4H-carborundum, Si–Al defect pair (Si_C–Al_Si), 4H polytype, charge +1, on the Si site with 4 C at 1.88 to 1.89 Å and the C site with 4 Si at 1.89 Å, atom: Al with 4 C at 1.92 to 2.25 Å and 4 Si at 2.47 to 2.57 Å, part of the defect by r²SCAN ΔSCF (remark: such values missed their lab check, which had only other elements) → core-level Al 2p binding-energy shift (relative to Al on Si's site at charge -1) 1.68 eV, initial-state part of the Al 2p shift (relative to Al on Si's site at charge -1) 1.77 eV, final-state (screening) part of the Al 2p shift (relative to Al on Si's site at charge -1) -0.09 eV
amorphous Al2O3 on an amorphous InGaZnO4 substrate, Al atom (bonded to 3 O at 1.75 to 1.78 Å and 1 N at 1.84 Å; bonded to the added N; 1.7 Å into the amorphous Al2O3 from the interface) at an O vacancy with 2 N in place of 2 O beside it (charge +2; 0.6 Å into the amorphous Al2O3 from the interface) in a stack by r²SCAN ΔSCF on HSE06 geometries (remark: atoms' shifts narrowly missed their lab check; one small model of the interface; includes a wider rearrangement of the stack; an unsure alignment; atoms move off their sites; the frozen core made Al's shifts 12% off in test molecules) → core-level Al 2p binding-energy shift (relative to the mean line inside the amorphous Al2O3 without the defect) -0.13 eV
amorphous Al2O3 between W(110) electrodes with 6.2 more O per nm², Al atom (bonded to 3 O at 1.73 to 1.78 Å and 1 N at 1.84 Å; bonded to the added N; 3.0 Å into the amorphous Al2O3 from the electrode's outer plane) at N on O's site (1.2 Å outside the electrode's outer plane) in a stack by LAK ΔSCF on r²SCAN geometries (remark: atoms' shifts narrowly missed their lab check; one small model of the interface; the stack has a lower, rebuilt form; the shift's zero is unsure by a few tenths of an eV; the frozen core made Al's shifts 12% off in test molecules) → core-level Al 2p binding-energy shift (relative to the mean line 3 to 5.5 Å from the metal in the amorphous Al2O3 without the defect) -1.19 eV
amorphous HfO2 sandwiched between Ti3AlC(001) electrodes, Al atom (bonded to 1 N at 1.84 Å and 7 Ti at 2.79 to 3.17 Å; bonded to the added N; in the electrode's outer plane) at N on O's site (1.6 Å into the amorphous HfO2 from the electrode's outer plane) in a stack by r²SCAN ΔSCF (remark: atoms' shifts narrowly missed their lab check; one small model of the interface; the stack's own moments are left out; the frozen core made Al's shifts 12% off in test molecules) → core-level Al 2p binding-energy shift (relative to the same atom without the defect) -0.41 eV
orthorhombic Hf0.5Zr0.5O2(100)/amorphous Al2O3 stack, Al atom (bonded to 5 O at 1.81 to 1.96 Å; 3.4 Å from the defect's centre; 2.3 Å into the amorphous Al2O3 from the interface) at interstitial O (charge +2; spin moment 2 μB; 0.6 Å into the amorphous Al2O3 from the interface) in a stack by HSE06 ΔSCF (remark: atoms' shifts narrowly missed their lab check; one small model of the interface; the alloy is an ordered stand-in; the mean of any spin-split line; a lower structure may be missing; the frozen core made Al's shifts 12% off in test molecules) → core-level Al 2p binding-energy shift (relative to the mean line inside the amorphous Al2O3 without the defect) 0.94 eV
Al2O3/In0.5Ga0.5As(001) stack (cation-terminated substrate), Al atom (bonded to 5 O at 1.83 to 1.95 Å and 1 F at 2.10 Å; bonded to the added F; 2.3 Å into the amorphous Al2O3 from the interface) at a Ga dangling bond (backed by two As and one O) with added F (charge 0; at the interface) in a stack by PBEsol ΔSCF on HSE06 geometries (remark: atoms' shifts narrowly missed their lab check; one small model of the interface; the alloy is an ordered stand-in; the frozen core made Al's shifts 12% off in test molecules) → core-level Al 2p binding-energy shift (relative to the mean line inside the amorphous Al2O3 without the defect) -0.33 eV, initial-state part of the Al 2p shift (relative to the mean line inside the amorphous Al2O3 without the defect) -0.20 eV, final-state (screening) part of the Al 2p shift (relative to the mean line inside the amorphous Al2O3 without the defect) -0.13 eV
Al2O3 on Al0.25Ga0.75N(0001), Al atom (bonded to 3 O at 1.79 to 2.00 Å and 1 N at 1.89 Å; 2.2 Å from the defect's centre; 1.1 Å into the amorphous Al2O3 from the interface at the N face (000-1) of Al0.25Ga0.75N) at an O vacancy (charge +2; 1.7 Å into the amorphous Al2O3 from the interface at the N face (000-1) of Al0.25Ga0.75N) in a stack by HSE06 ΔSCF (remark: atoms' shifts narrowly missed their lab check; one small model of the interface; the glass has partly ordered; includes a wider rearrangement of the stack; the frozen core made Al's shifts 12% off in test molecules) → core-level Al 2p binding-energy shift (relative to the same atom without the defect) 1.64 eV